Relaxed structures from a DFT study of interstitial H near the interface of Si3N4 on the polar faces of Al0.25Ga0.75N

They can include metastable forms and reference structures, such as a clean host or a free molecule. Learned potentials proposed many of the starting structures, and made any amorphous part.

A periodic cell (Al20Ga55H22N146Si50, charge -1), relaxed in r2SCAN:
293
Lattice="11.4786 0 0 -0.4415 11.4701 0 -0.3003 -0.2072 23.7841" pbc="T T T"
H 7.26 10.34 0.014
N 10.182 1.185 0.486
N 0.019 6.609 0.557
N 9.153 4.388 0.686
N 6.977 1.973 0.785
N 3.815 2.705 0.837
N 0.731 3.511 0.842
N 6.069 5.019 0.767
N 2.11 8.887 0.831
N 10.548 9.668 0.811
N 4.293 11.073 0.777
N 3.085 5.797 0.949
N 8.287 7.361 0.912
N 5.228 8.035 0.898
N 1.622 0.405 0.951
N 7.456 10.417 1.002
Ga 8.732 2.483 1.236
Ga 10.123 7.844 1.322
Al 9.238 10.96 1.305
Ga 6.522 0.271 1.417
Ga 3.348 0.885 1.43
Al 0.39 1.669 1.35
Ga 5.672 3.181 1.387
Ga 2.561 4.087 1.447
Ga 10.931 4.857 1.399
Ga 7.819 5.561 1.433
Al 4.749 6.262 1.44
Ga 1.772 7.039 1.364
Al 0.826 10.176 1.402
Ga 6.973 8.626 1.523
Ga 3.887 9.323 1.481
N 8.782 2.509 3.249
N 9.221 10.932 3.224
N 0.35 1.75 3.267
N 5.654 3.317 3.348
N 10.955 4.839 3.311
N 10.094 7.838 3.283
N 0.853 10.069 3.315
N 6.52 0.203 3.365
N 3.483 0.95 3.377
N 2.567 4.051 3.397
N 7.817 5.542 3.358
N 4.817 6.326 3.362
N 1.727 7.109 3.364
N 6.94 8.61 3.436
N 3.889 9.316 3.409
Ga 1.676 0.441 3.906
Ga 10.09 1.238 3.933
Ga 6.99 2.012 3.921
Ga 9.193 4.281 3.943
Al 3.034 5.825 3.909
Ga 10.539 9.644 3.918
Ga 3.896 2.751 3.977
Ga 0.797 3.514 3.958
Al 6.081 5.053 3.961
Ga -0.041 6.605 3.98
Ga 8.324 7.338 3.96
Al 5.21 8.075 3.999
Al 2.13 8.851 3.984
Ga 7.449 10.431 3.954
Ga 4.337 11.14 4.021
N 6.107 5.042 5.845
N 2.998 5.844 5.834
N 1.691 0.464 5.879
N 10.096 1.23 5.885
N 6.988 1.961 5.891
N 3.895 2.754 5.919
N 0.774 3.545 5.911
N 9.252 4.301 5.892
N -0.031 6.559 5.93
N 8.336 7.359 5.896
N 5.192 8.13 5.878
N 2.164 8.854 5.884
N 10.534 9.654 5.868
N 7.423 10.458 5.904
N 4.369 11.132 5.972
Al 6.55 0.217 6.515
Ga 3.452 0.968 6.549
Ga 8.762 2.502 6.507
Ga 5.67 3.26 6.526
Ga 2.569 4.053 6.514
Al 10.983 4.803 6.511
Ga 7.874 5.558 6.486
Ga 4.774 6.317 6.5
Al 1.722 7.096 6.477
Ga 10.114 7.876 6.518
Ga 6.981 8.646 6.484
Al 3.895 9.368 6.507
Ga 0.831 10.149 6.533
Ga 9.211 10.92 6.532
Ga 0.384 1.741 6.551
N 6.547 0.226 8.415
N 8.765 2.512 8.448
N 11 4.796 8.403
N 7.835 5.557 8.419
N 1.735 7.101 8.364
N 6.959 8.633 8.422
N 3.933 9.337 8.393
N 3.427 1.012 8.508
N 0.421 1.712 8.518
N 5.638 3.29 8.483
N 2.617 4.013 8.472
N 4.837 6.314 8.453
N 10.115 7.919 8.456
N 0.851 10.203 8.5
N 9.218 10.926 8.48
Ga 9.212 4.322 9.027
Al 6.118 5.038 9.045
Ga -0.032 6.607 9.011
Ga 8.324 7.364 8.999
Al 5.238 8.09 8.994
Ga 4.32 11.149 9.042
Ga 10.094 1.246 9.11
Ga 6.99 2.006 9.088
Al 3.904 2.766 9.098
Ga 0.849 3.528 9.132
Ga 3.032 5.82 9.078
Ga 2.159 8.869 9.086
Ga 7.434 10.417 9.068
Al 1.723 0.465 9.154
Ga 10.566 9.705 9.176
N 9.218 4.333 10.946
N 6.148 5.008 10.937
N -0.004 6.654 10.928
N 8.359 7.387 10.902
N 5.241 8.083 10.865
N 3.911 2.78 10.996
N 2.982 5.852 11.022
N 2.196 8.829 11.041
N 7.439 10.425 11.023
N 4.282 11.072 10.975
N 1.696 0.473 11.067
N 10.078 1.313 11.052
N 7.054 1.994 11.056
N 0.834 3.513 11.128
N 10.569 9.773 11.184
Ga 10.989 4.886 11.547
Ga 4.801 6.283 11.546
Ga 7.001 8.606 11.536
Al 3.962 9.28 11.53
Ga 6.477 0.18 11.586
Al 8.799 2.606 11.583
Ga 5.68 3.238 11.629
Ga 7.881 5.631 11.59
Al 1.687 7.094 11.637
Ga 10.112 7.917 11.574
Ga 3.481 0.978 11.699
Al 0.367 1.724 11.655
Ga 2.617 4.075 11.797
Ga 9.136 11.037 11.752
Ga 0.956 10.143 11.854
H 0.268 1.533 13.229
H 3.703 1.125 13.272
N 6.095 0.017 13.416
N 8.939 2.991 13.383
N 5.027 6.126 13.445
N 7.011 8.305 13.419
N 4.128 8.747 13.416
N 10.837 5.248 13.47
N 8.109 5.797 13.498
N 1.427 7.22 13.491
N 10.011 7.856 13.463
N 5.582 3.148 13.712
N 2.964 4.308 13.672
N 9.018 -0.004 13.77
H 4.341 9.674 13.824
N 1.584 9.901 13.769
H 6.557 3.391 13.929
H 0.008 4.582 13.939
Si 9.191 4.604 13.966
Si 8.423 7.446 13.991
Si 5.517 7.647 14.008
Si -0.171 6.916 14.08
Si 4.58 4.667 14.214
Si 2.464 8.434 14.191
H 9.322 10.99 14.334
H 0.478 2.694 14.373
Si 5.614 1.348 14.454
Si 8.85 1.738 14.536
Si 6.962 11.192 14.481
N 7.27 1.397 15.129
N 0.56 3.454 15.057
Si 2.169 3.962 15.146
Si 0.892 10.605 15.113
N 1.5 0.809 15.396
N 10.664 10.633 15.545
N 9.289 4.381 15.622
N 10.103 1.823 15.687
N 3.352 2.759 15.714
N 5.751 7.657 15.717
N 8.502 7.888 15.696
N 4.653 0.477 15.772
N 3.025 8.236 15.77
N 6.593 10.191 15.792
N 4.782 4.803 15.948
N -0.289 6.993 15.851
Si 2.998 1.192 16.143
Si 10.625 3.435 16.127
Si -0.135 0.804 16.16
N 2.041 5.386 16.235
H 9.1 5.124 16.282
Si 7.067 8.601 16.285
Si 4.424 7.98 16.684
N 1.285 9.997 16.746
Si 4.546 3.316 16.844
Si 9.807 7.587 16.765
Si 5.254 10.857 16.796
Si 0.938 6.476 16.945
H 6.435 2.054 16.958
Si 3.542 5.397 17.049
Si -0.372 10.182 17.165
H 1.805 7.633 17.276
Si 2.49 9.086 17.446
N 4.262 9.565 17.45
N 5.696 2.344 17.604
N 10.966 3.736 17.67
H 6.765 6.01 17.662
N 2.582 1.356 17.793
N 10.318 8.883 17.819
N -0.209 0.292 17.885
N 9.363 6.367 17.882
N 4.093 6.739 17.91
N 3.492 4.005 18.045
N 7.082 8.745 18.002
N 6.854 0.104 18.058
H 2.036 0.611 18.201
H 8.621 1.955 18.575
Si 7.888 5.934 18.607
N 0.518 6.674 18.603
Si 2.64 2.741 18.79
Si 7.365 10.324 18.753
Si 5.908 1.258 19.038
Si 9.952 3.677 18.976
N 9.392 2.027 19.238
N 8.279 4.376 19.19
Si 10.477 6.337 19.213
N 2.086 8.838 19.242
Si 10.3 0.601 19.336
N 8.969 10.566 19.412
Si 10.112 9.204 19.524
Si 6.475 8.094 19.559
Si 4.229 6.291 19.671
N 4.963 -0.076 19.83
N 1.298 3.001 19.862
Si 1.546 7.276 19.89
N 3.776 2.292 19.98
N 10.803 4.848 19.992
N 5.375 4.899 20.03
N 2.54 5.877 20.143
N 7.468 6.821 20.071
N 4.87 7.911 20.137
N 9.883 7.663 20.161
N 6.609 9.72 20.177
N 6.346 2.466 20.266
Si 7.056 4.032 20.304
N 2.12 0.293 20.373
Si 1.032 4.615 20.449
N -0.054 9.834 20.504
Si 1.695 10.04 20.463
Si 3.75 0.734 20.65
Si 4.845 3.367 20.619
Si 4.76 9.715 20.662
Si 1.109 1.568 20.922
N 10.982 0.887 21.039
H -0.427 10.644 21.013
Si 8.665 7.321 21.306
N 0.679 7.368 21.51
H 0.129 8.227 21.459
N 3.122 9.861 21.56
Si 7.246 10.051 21.77
N 8.357 0.233 22.038
N 7.313 4.31 22.046
N 0.742 4.808 22.185
N 9.509 6.002 22.25
N 8.183 8.694 22.169
H 7.546 0.787 22.335
N 4.051 0.933 22.334
N 4.468 3.645 22.28
N 5.519 10.128 22.272
Si 9.789 1.229 22.372
N 1.64 2.267 22.419
N 10.079 3.006 22.397
H 5.44 6.138 22.401
Si -0.198 6.215 22.521
Si 8.928 4.379 22.691
Si 5.733 4.744 22.793
Si 4.038 10.817 22.807
Si 3.394 2.4 22.898
Si 0.344 3.33 22.899
H 1.882 8.656 23.592
H 10.197 9.437 23.571
H 7.94 7.317 23.683
H 4.957 7.889 23.661

A periodic cell (Al20Ga55H22N146Si50, charge -1), relaxed in r2SCAN:
293
Lattice="11.4786 0 0 -0.4415 11.4701 0 -0.3003 -0.2072 23.7841" pbc="T T T"
H 7.281 10.289 0.006
N 10.191 1.175 0.501
N 0.036 6.591 0.546
N 9.161 4.39 0.665
N 6.091 5.019 0.743
N 4.305 11.065 0.743
N 6.989 1.968 0.78
N 3.827 2.708 0.803
N 2.118 8.878 0.82
N 10.558 9.659 0.811
N 1.632 0.398 0.948
N 0.738 3.49 0.851
N 8.299 7.357 0.91
N 5.236 8.028 0.887
N 3.091 5.785 0.951
N 7.464 10.404 0.993
Ga 8.742 2.483 1.229
Ga 10.14 7.831 1.313
Al 9.244 10.947 1.308
Ga 6.53 0.261 1.396
Ga 3.365 0.885 1.397
Al 0.398 1.653 1.362
Ga 5.681 3.183 1.362
Ga 2.571 4.073 1.439
Ga 10.939 4.851 1.388
Ga 7.83 5.556 1.427
Al 4.76 6.253 1.421
Ga 1.781 7.03 1.355
Al 0.837 10.167 1.395
Ga 6.979 8.615 1.522
Ga 3.896 9.321 1.461
N 8.789 2.504 3.246
N 9.225 10.922 3.227
N 0.356 1.738 3.275
N 5.659 3.313 3.335
N 10.961 4.83 3.305
N 10.101 7.829 3.28
N 0.86 10.06 3.311
N 6.526 0.194 3.352
N 3.493 0.944 3.358
N 2.573 4.041 3.393
N 7.824 5.536 3.356
N 4.824 6.319 3.352
N 1.733 7.101 3.361
N 6.945 8.601 3.434
N 3.895 9.31 3.396
Ga 1.69 0.431 3.898
Ga 10.093 1.229 3.932
Ga 6.993 2.005 3.906
Ga 9.199 4.275 3.94
Al 3.041 5.816 3.898
Ga 10.547 9.634 3.915
Ga 3.903 2.742 3.967
Ga 0.803 3.506 3.954
Al 6.085 5.047 3.954
Ga -0.033 6.596 3.976
Ga 8.33 7.331 3.958
Al 5.213 8.068 3.992
Al 2.138 8.843 3.978
Ga 7.451 10.422 3.951
Ga 4.343 11.133 4.01
N 6.108 5.038 5.843
N 3.002 5.837 5.832
N 1.698 0.453 5.877
N 10.098 1.221 5.886
N 6.988 1.953 5.885
N 3.898 2.744 5.914
N 0.778 3.538 5.911
N 9.254 4.296 5.893
N -0.027 6.552 5.931
N 8.338 7.355 5.899
N 5.193 8.124 5.876
N 2.169 8.846 5.883
N 10.539 9.645 5.869
N 7.423 10.45 5.907
N 4.371 11.123 5.967
Al 6.549 0.21 6.514
Ga 3.457 0.959 6.548
Ga 0.389 1.732 6.543
Ga 8.761 2.494 6.499
Ga 5.671 3.255 6.519
Ga 2.574 4.046 6.509
Al 10.986 4.797 6.51
Ga 7.874 5.553 6.484
Ga 4.775 6.314 6.503
Al 1.726 7.089 6.476
Ga 10.117 7.867 6.517
Ga 6.978 8.638 6.489
Al 3.897 9.361 6.508
Ga 0.836 10.139 6.534
Ga 9.213 10.909 6.528
N 6.542 0.219 8.42
N 8.762 2.504 8.442
N 11 4.791 8.407
N 7.831 5.555 8.421
N 1.736 7.095 8.368
N 6.951 8.626 8.435
N 3.93 9.329 8.399
N 3.429 1.004 8.513
N 0.424 1.701 8.515
N 5.635 3.288 8.48
N 2.619 4.008 8.473
N 4.834 6.316 8.464
N 10.115 7.91 8.459
N 0.853 10.19 8.508
N 9.218 10.914 8.481
Ga 9.207 4.315 9.016
Al 6.112 5.036 9.044
Ga -0.029 6.604 9.016
Ga 8.324 7.362 9.003
Al 5.229 8.09 9.02
Ga 10.094 1.236 9.095
Ga 6.985 2.003 9.081
Al 3.905 2.76 9.098
Ga 0.85 3.518 9.124
Ga 3.03 5.815 9.086
Ga 2.162 8.857 9.102
Ga 7.433 10.411 9.071
Ga 4.315 11.136 9.054
Al 1.724 0.453 9.155
Ga 10.566 9.693 9.18
N 9.206 4.325 10.937
N 6.136 5.011 10.94
N -0.001 6.649 10.937
N 8.359 7.391 10.91
N 5.223 8.091 10.906
N 10.076 1.304 11.037
N 3.911 2.774 10.998
N 2.978 5.848 11.035
N 7.437 10.423 11.032
N 4.271 11.056 10.992
N 1.691 0.458 11.074
N 7.046 1.996 11.051
N 0.83 3.502 11.125
N 2.192 8.812 11.068
N 10.567 9.761 11.197
Ga 10.981 4.876 11.521
Ga 6.47 0.183 11.577
Al 0.36 1.712 11.642
Al 8.797 2.591 11.562
Ga 5.675 3.242 11.636
Ga 7.872 5.633 11.573
Ga 4.794 6.28 11.568
Ga 10.117 7.905 11.6
Ga 6.997 8.605 11.55
Al 3.94 9.275 11.598
Ga 3.476 0.973 11.704
Al 1.682 7.079 11.675
Ga 9.139 11.035 11.747
Ga 2.615 4.066 11.794
Ga 0.955 10.124 11.863
H 0.238 1.511 13.217
H 3.674 1.125 13.274
N 6.101 0.056 13.407
N 8.963 2.963 13.361
N 10.812 5.217 13.444
N 7.006 8.3 13.433
N 8.093 5.791 13.482
N 5.024 6.13 13.468
N 1.413 7.168 13.544
N 10.022 7.825 13.492
N 4.08 8.717 13.54
N 5.575 3.171 13.736
N 2.956 4.311 13.667
N 9.037 0.016 13.78
N 1.587 9.849 13.793
H -0.005 4.542 13.866
Si 9.164 4.583 13.915
H 4.277 9.652 13.937
H 6.547 3.428 13.95
Si 8.422 7.435 14.001
Si 5.515 7.646 14.041
Si -0.187 6.851 14.133
Si 4.552 4.687 14.244
H 0.476 2.664 14.294
Si 2.403 8.364 14.311
H 9.331 10.99 14.341
Si 5.628 1.383 14.455
Si 8.861 1.744 14.546
Si 6.969 11.221 14.46
N 0.56 3.417 14.989
N 7.284 1.42 15.126
Si 2.173 3.941 15.137
Si 0.912 10.624 15.093
N 1.534 0.828 15.357
N 10.686 10.657 15.525
N 9.205 4.329 15.579
N 10.114 1.847 15.742
N 3.342 2.766 15.72
N 5.73 7.704 15.743
N 8.5 7.887 15.7
N 4.672 0.505 15.751
N 6.606 10.221 15.759
N -0.357 6.797 15.889
Si 10.624 3.469 16.004
N 4.679 4.856 15.98
N 2.832 8.068 15.986
Si -0.086 0.818 16.13
Si 3.023 1.198 16.145
H 9.052 5.125 16.184
N 1.943 5.28 16.27
Si 7.081 8.644 16.274
Si 4.398 7.963 16.726
N 1.32 10.046 16.717
Si 9.832 7.599 16.757
Si 5.287 10.903 16.759
H 6.382 2.142 16.907
Si 4.467 3.373 16.882
Si 3.429 5.444 17.113
Si 0.5 5.745 17.062
Si -0.327 10.212 17.148
N 4.269 9.616 17.349
N 11.033 4.195 17.464
Si 2.526 9.184 17.46
N 5.648 2.396 17.572
H 6.805 6.221 17.625
N -0.117 0.336 17.846
N 2.616 1.357 17.802
N 10.374 8.909 17.796
N 9.41 6.443 17.936
N 4.116 6.758 17.931
N 6.891 0.193 17.997
N 7.201 8.876 17.969
N 3.398 4.022 18.097
H 2.086 0.596 18.202
H 8.631 1.983 18.557
Si 7.897 6.03 18.588
N 0.652 6.631 18.566
Si 7.458 10.464 18.696
Si 2.508 2.741 18.822
Si 9.848 3.853 18.791
Si 5.927 1.316 18.979
N 9.549 2.162 18.956
N 8.162 4.391 18.999
N 2.082 8.874 19.145
Si 10.406 0.71 19.283
Si 10.562 6.471 19.256
N 9.059 10.69 19.331
Si 6.654 8.266 19.526
Si 10.165 9.288 19.497
N 0.965 2.717 19.728
Si 4.421 6.522 19.702
N 4.969 0.026 19.766
H 1.803 4.951 19.814
N 10.588 4.876 19.933
Si 1.741 7.236 19.918
N 5.452 4.99 19.999
N 5.062 8.124 20.002
N 3.587 2.422 20.102
N 7.525 6.904 20.058
N 6.733 9.902 20.138
N 6.262 2.529 20.195
Si 7.014 4.08 20.224
N 9.911 7.766 20.168
N 2.153 0.272 20.376
Si 0.664 4.317 20.4
Si 1.754 10.033 20.415
N 3.004 6.372 20.472
N 0.006 9.848 20.485
Si 3.754 0.807 20.634
Si 4.771 3.494 20.561
Si 4.84 9.81 20.601
Si 1.078 1.468 20.942
H -0.379 10.622 21.037
N 10.945 0.843 21.067
Si 8.7 7.384 21.316
H 0.123 8.177 21.389
N 0.661 7.315 21.455
N 3.191 9.868 21.493
Si 7.282 10.137 21.759
N 8.344 0.311 22.045
N 7.342 4.313 21.98
N 0.624 4.734 22.128
N 9.509 6.04 22.243
N 8.203 8.766 22.158
N 5.562 10.192 22.226
N 4.077 0.952 22.316
N 4.485 3.694 22.257
H 7.535 0.842 22.386
Si 9.785 1.225 22.394
N 1.636 2.259 22.388
N 10.066 2.984 22.396
H 5.515 6.171 22.395
Si -0.188 6.202 22.494
Si 8.934 4.389 22.66
Si 5.767 4.762 22.759
Si 4.061 10.828 22.764
Si 3.412 2.43 22.852
Si 0.328 3.286 22.914
H 4.961 7.872 23.649
H 1.887 8.637 23.581
H 10.203 9.433 23.57
H 7.947 7.295 23.681

A periodic cell (Al20Ga55H22N146Si50, charge +1), relaxed in r2SCAN:
293
Lattice="11.4786 0 0 -0.4415 11.4701 0 -0.3003 -0.2072 23.7841" pbc="T T T"
H 7.244 10.375 0.017
N 10.206 1.205 0.49
N 0.052 6.626 0.533
N 9.185 4.408 0.68
N 7 1.982 0.782
N 3.851 2.715 0.848
N 6.091 5.025 0.759
N 2.131 8.902 0.844
N 10.568 9.686 0.815
N 4.323 11.083 0.8
N 1.646 0.42 0.95
N 0.761 3.528 0.85
N 3.106 5.807 0.93
N 8.31 7.374 0.892
N 5.246 8.043 0.906
N 7.476 10.428 1
Ga 8.747 2.501 1.253
Ga 10.144 7.862 1.322
Al 9.255 10.972 1.315
Ga 6.55 0.287 1.446
Al 0.415 1.682 1.365
Ga 5.703 3.19 1.409
Ga 10.958 4.873 1.406
Ga 7.84 5.577 1.434
Al 4.765 6.271 1.445
Ga 1.8 7.052 1.375
Al 0.844 10.191 1.415
Ga 3.367 0.894 1.451
Ga 2.591 4.103 1.462
Ga 6.992 8.636 1.528
Ga 3.907 9.33 1.504
N 9.227 10.945 3.23
N 0.359 1.763 3.274
N 8.79 2.524 3.255
N 10.965 4.854 3.313
N 10.102 7.849 3.281
N 0.859 10.083 3.324
N 6.529 0.216 3.383
N 3.491 0.963 3.392
N 5.665 3.329 3.36
N 2.578 4.066 3.406
N 7.824 5.556 3.357
N 4.822 6.336 3.366
N 1.736 7.119 3.368
N 6.948 8.62 3.437
N 3.896 9.328 3.424
Ga 1.682 0.453 3.921
Ga 10.097 1.25 3.941
Ga 6.999 2.024 3.939
Ga 9.2 4.297 3.948
Al 3.041 5.838 3.928
Ga 10.545 9.656 3.925
Ga 3.904 2.764 3.989
Ga 0.805 3.527 3.966
Al 6.087 5.067 3.97
Ga -0.034 6.619 3.988
Ga 8.33 7.351 3.967
Al 5.216 8.085 4.008
Al 2.135 8.864 3.995
Ga 7.456 10.439 3.967
Ga 4.343 11.151 4.037
N 1.685 0.475 5.892
N 10.09 1.242 5.892
N 6.982 1.972 5.905
N 3.889 2.765 5.93
N 0.768 3.558 5.919
N 9.245 4.315 5.897
N 6.099 5.057 5.855
N 2.992 5.859 5.852
N -0.038 6.574 5.94
N 8.327 7.372 5.905
N 5.184 8.141 5.888
N 2.156 8.865 5.897
N 10.528 9.664 5.878
N 7.415 10.466 5.918
N 4.361 11.142 5.987
Al 6.54 0.227 6.525
Ga 8.756 2.515 6.51
Ga 5.663 3.274 6.532
Ga 2.561 4.065 6.519
Al 10.975 4.816 6.516
Ga 7.866 5.57 6.491
Ga 4.768 6.334 6.515
Al 1.712 7.11 6.49
Ga 10.102 7.886 6.524
Ga 6.967 8.655 6.497
Al 3.886 9.378 6.518
Ga 0.823 10.16 6.541
Ga 9.202 10.932 6.534
Ga 3.445 0.979 6.556
Ga 0.376 1.753 6.555
N 6.523 0.233 8.429
N 10.98 4.81 8.414
N 7.812 5.568 8.427
N 1.712 7.116 8.384
N 6.923 8.641 8.443
N 3.907 9.346 8.412
N 3.407 1.022 8.519
N 0.402 1.722 8.529
N 8.746 2.523 8.453
N 5.619 3.301 8.491
N 2.597 4.024 8.481
N 4.815 6.334 8.477
N 10.085 7.928 8.47
N 0.832 10.215 8.518
N 9.195 10.939 8.486
Ga 9.188 4.332 9.023
Al 6.095 5.05 9.046
Ga -0.057 6.62 9.015
Ga 8.289 7.374 9.002
Al 5.203 8.108 9.029
Ga 4.294 11.157 9.046
Ga 10.072 1.259 9.109
Ga 6.97 2.014 9.082
Al 3.885 2.776 9.092
Ga 0.827 3.539 9.129
Ga 3.009 5.829 9.079
Ga 2.137 8.882 9.098
Ga 7.412 10.422 9.069
Al 1.703 0.48 9.158
Ga 10.54 9.717 9.163
N 9.182 4.343 10.947
N 6.11 5.022 10.943
N -0.042 6.672 10.944
N 8.299 7.398 10.913
N 5.174 8.11 10.929
N 3.884 2.785 10.994
N 2.947 5.86 11.03
N 7.408 10.422 11.029
N 4.239 11.077 10.99
N 1.672 0.488 11.093
N 10.047 1.325 11.057
N 7.024 1.995 11.056
N 0.801 3.524 11.133
N 2.152 8.844 11.085
N 10.53 9.785 11.182
Ga 10.951 4.891 11.531
Ga 10.052 7.934 11.544
Ga 6.449 0.181 11.567
Al 8.764 2.615 11.577
Ga 5.655 3.244 11.611
Ga 7.843 5.632 11.583
Ga 4.762 6.285 11.554
Al 1.657 7.093 11.63
Ga 6.949 8.619 11.558
Al 3.9 9.308 11.585
Ga 3.466 0.998 11.691
Al 0.33 1.74 11.658
Ga 9.101 11.05 11.739
Ga 2.588 4.075 11.779
Ga 0.896 10.162 11.822
H 0.226 1.538 13.234
H 3.781 1.153 13.288
N 6.05 -0.044 13.393
N 8.88 3.003 13.386
N 9.922 7.883 13.441
N 10.778 5.268 13.458
N 8.047 5.795 13.502
N 4.965 6.117 13.461
N 1.377 7.193 13.513
N 6.915 8.301 13.458
N 3.99 8.723 13.615
N 5.565 3.135 13.69
N 2.956 4.269 13.654
N 8.983 -0.009 13.754
N 1.498 9.895 13.849
H 6.543 3.361 13.911
H -0.035 4.618 13.93
Si 9.139 4.61 13.965
Si -0.266 6.935 14.013
Si 8.344 7.439 13.979
Si 5.432 7.622 14.048
H 4.237 9.668 13.963
Si 4.568 4.632 14.201
Si 2.302 8.43 14.24
H 0.418 2.721 14.296
H 9.286 10.995 14.318
Si 5.547 1.316 14.386
Si 6.926 11.169 14.449
Si 8.795 1.73 14.513
N 0.531 3.458 15.004
N 7.211 1.367 15.091
Si 2.156 3.904 15.106
Si 0.814 10.651 15.156
N 1.456 0.841 15.418
N 9.294 4.423 15.626
N 10.605 10.68 15.587
N 4.622 0.46 15.747
N 10.046 1.846 15.658
N 3.348 2.735 15.704
N 8.432 7.858 15.7
N -0.248 7.116 15.775
N 5.587 7.666 15.765
N 6.561 10.168 15.77
N 4.809 4.767 15.941
Si 2.982 1.179 16.139
Si 10.611 3.445 16.097
Si -0.186 0.875 16.181
N 2.079 5.313 16.206
N 2.547 7.951 16.16
H 9.111 5.172 16.277
Si 6.983 8.576 16.287
Si 1.232 6.708 16.55
Si 9.803 7.622 16.704
Si 5.272 10.896 16.75
Si 4.579 3.271 16.806
Si 4.29 7.906 16.798
N 1.228 10.076 16.832
H 6.472 2.024 16.941
Si 3.567 5.309 17.057
Si -0.446 10.27 17.201
N 4.174 9.583 17.284
N 5.723 2.316 17.575
N 11.025 3.604 17.64
H 6.884 5.987 17.64
Si 2.494 9.332 17.584
N 2.591 1.297 17.801
N 9.47 6.375 17.824
N 10.31 8.911 17.815
N -0.244 0.361 17.915
N 6.817 0.085 18.048
N 3.533 3.942 18.041
N 4.067 6.658 17.96
N 7.043 8.748 17.997
H 1.907 0.637 18.141
H 0.372 7.962 18.167
N 0.709 6.997 18.346
Si 7.998 5.95 18.602
Si 7.348 10.329 18.749
H 8.586 2.056 18.799
Si 2.71 2.676 18.794
Si 5.861 1.267 19.038
Si 10.059 3.692 18.966
Si 10.637 6.401 19.081
N 8.413 4.422 19.234
N 2.162 8.899 19.28
Si 10.298 0.64 19.389
N 9.437 2.089 19.355
N 8.965 10.591 19.41
Si 10.106 9.242 19.55
Si 6.516 8.087 19.571
Si 4.31 6.238 19.69
N 4.979 -0.152 19.838
N -0.411 4.959 19.816
N 3.956 2.204 19.88
N 1.429 2.991 19.91
Si 1.696 7.318 19.942
N 5.442 4.878 20.012
N 7.557 6.843 20.041
N 2.576 5.856 20.118
N 10 7.651 20.095
N 4.907 7.88 20.134
N 6.445 2.459 20.243
N 6.64 9.708 20.191
Si 7.154 4.024 20.31
N 2.163 0.306 20.411
Si 1.182 4.62 20.467
N -0.031 9.857 20.505
Si 1.722 10.075 20.543
Si 4.936 3.335 20.608
Si 3.806 0.698 20.673
Si 4.806 9.697 20.705
Si 1.153 1.57 20.966
H -0.398 10.688 21.001
N 11.029 0.88 21.069
Si 8.772 7.31 21.267
H 0.204 8.238 21.427
N 0.764 7.384 21.472
N 3.152 9.845 21.608
Si 7.315 10.047 21.775
N 8.401 0.232 22.044
N 7.361 4.321 22.043
N 8.306 8.706 22.101
N 4.505 3.63 22.248
N 0.803 4.808 22.171
N 9.595 5.982 22.181
N 4.11 0.931 22.341
N 5.567 10.105 22.293
H 7.586 0.774 22.356
Si 9.825 1.238 22.408
N 1.688 2.268 22.448
N 10.133 3.024 22.383
H 5.465 6.125 22.379
Si -0.133 6.213 22.513
Si 8.977 4.383 22.694
Si 5.766 4.74 22.794
Si 4.087 10.815 22.847
Si 3.442 2.396 22.92
Si 0.391 3.34 22.914
H 1.915 8.679 23.608
H 10.216 9.456 23.574
H 7.961 7.319 23.663
H 4.966 7.9 23.669
